Formula; Space group; System; Functional; Calculated band gap [eV]
InGa3Al2P6; Pm, #6; +0.5% [010] uniaxial strain; HSE06@PBE; 2.24